DFT results

Within r²SCAN+rVV10, the band of the umbrella of CH3 bonded to N (mixed with the antisymmetric deformation of CH3 bonded to N; 6 modes per cell) at the reacting site after the step Hf-O-H* + Hf(NMe2)4 → Hf-O-Hf(NMe2)3* + HNMe2 (earlier: HfCl4 binds at O-H and loses Cl as HCl, then H2O replaces the grafted group's Cl with OH, releasing HCl (three times)) on Q³ α-cristobalite SiO₂(101) surface (4.9 SiOH nm⁻²) (simulation cell of 1.6 nm²) (remark: such values missed their lab check in r2SCAN+rVV10; the product may have lower forms) is found to have a harmonic wavenumber (intensity-weighted mean) of 1446 cm-1 and a harmonic wavenumber with D in place of H of 1100 cm-1.